At the HSE06@PBE level, ordered Sr0.5Ca0.5Mo0.5W0.5O4 [No. 82] (+2% biaxial strain in the (001) plane) shows a calculated band gap of 5.54 eV.